First-principles data

B_Si–Ni_i in diamond cubic silicon (lowest formation energy configuration for each q) was studied in HSE06, where its relaxation volume (charge -1, Fermi level at the valence band top) equals -14.8 Å³, its relaxation volume (charge -1, Fermi level at the conduction band bottom) equals -11.9 Å³, its slope of the formation energy with tensile biaxial strain in the (001) plane (charge -1, Fermi level at the valence band top) equals 114 meV/%, its slope of the formation energy with tensile strain under uniaxial stress along [110] (charge -1, Fermi level at the valence band top, minimum over orientations) equals 51 meV/% and its slope of the formation energy with tensile strain under uniaxial stress along [110] (charge -1, Fermi level at the valence band top, maximum over orientations) equals 56 meV/%.
Within HSE06, C_O–Si_Hf in monoclinic hafnium oxide (space group P2_1/c) (lowest formation energy configuration for each q) (remark: not checked against measurements) is found to have a relaxation volume (charge +2, Fermi level at the valence band top) of -1.9 Å³, a relaxation volume (charge +2, Fermi level at the conduction band bottom) of -1.8 Å³, a slope of the formation energy with tensile biaxial strain in the (001) plane (charge +2, Fermi level at the valence band top) of -46 meV/% and a slope of the formation energy with tensile strain under uniaxial stress along [100] (charge +2, Fermi level at the valence band top) of -49 meV/%.
Within r²SCAN, Cl_C–H_i in 4H-silicon carbide (lowest formation energy configuration for each q) (remark: not checked against measurements) is found to have a relaxation volume (charge +2, Fermi level at the valence band top) of 13.5 Å³, a relaxation volume (charge +2, Fermi level at the conduction band bottom) of 14.2 Å³, a slope of the formation energy with tensile biaxial strain in the (001) plane (charge +2, Fermi level at the valence band top) of -421 meV/%, a slope of the formation energy with tensile strain under uniaxial stress along [100] (charge +2, Fermi level at the valence band top, minimum over orientations) of -172 meV/% and a slope of the formation energy with tensile strain under uniaxial stress along [100] (charge +2, Fermi level at the valence band top, maximum over orientations) of -161 meV/%.